Mn3P in I-4, (101) surface / r2SCAN meta-GGA / E_surf: 1.51 J/m²
Ag7Bi8Br48Cs16In in R-3, rhombohedral / HSE06 hybrid DFT / net magnetic moment μ: 0.00 μ_B/atom
WMoO6 in P-1, (001) surface / r²SCAN+U+rVV10 / ionization potential: 8.03 eV
Al2Ge2Mg2O9 in P-3c1, trigonal / r2SCAN meta-GGA / shear modulus G: 108 GPa / elastic modulus: 274 GPa
Mg7H12F2 in P21/c / r2SCAN meta-GGA / shear modulus G: 39 GPa / elastic modulus: 96 GPa
Mo2CoGa3 in P4132 / DFT-LDA / incompressibility: 219 GPa
S4Se3W2 in C2, monoclinic / r²SCAN+rVV10 / net magnetic moment μ: 0.00 μ_B/atom
Ba5V5O14 in P-3m1 / r²SCAN+U / incompressibility: 98 GPa
InSiAsO6 in P-31c / HSE06 hybrid DFT / calculated band gap: 4.66 eV
Ag2CdSiS4 in I-42m / r2SCAN meta-GGA / incompressibility: 64 GPa
CaO24RuS6Sn2 in R3, rhombohedral / HSEsol / calculated band gap: 1.67 eV
Al4SnTe4 in I-4, tetragonal / r2SCAN meta-GGA / incompressibility: 33 GPa